With PBEsol on HSE06 geometries, we obtain for the aluminum-fluorine pair (Al_Sn–F_O) in tetragonal rutile SnO2 (charge +1, spin 1/2, about Cs symmetry, nucleus: Sn with 6 O at 2.05 to 2.11 Å, 4.62 Å from the atom with the most spin, mean of 2 alike) (remark: the isotropic part lacks core polarization) an isotropic ¹¹⁹Sn hyperfine coupling a of 37.7 MHz and an axial ¹¹⁹Sn hyperfine coupling b (A∥ = a + 2b) of -0.65 MHz.
Calculations on Sc on Hf's site next to Sn on Hf's site in monoclinic HfO2 [P21/c] (charge 0, spin 1/2, about C1 symmetry, nucleus: Sn with 7 O at 2.03 to 2.42 Å, part of the defect, 5.83 Å from the atom with the most spin) with PBEsol on HSE06 geometries (remark: the isotropic part lacks core polarization) yield an isotropic ¹¹⁹Sn hyperfine coupling a of 11.4 MHz and an axial ¹¹⁹Sn hyperfine coupling b (A∥ = a + 2b) of -0.13 MHz.